Calculated properties

PBEsol run on IrCoNiSi6 in Imm2 finished: a-axis lattice constant = 3.824 Å, cell length b = 5.527 Å, c = 11.51 Å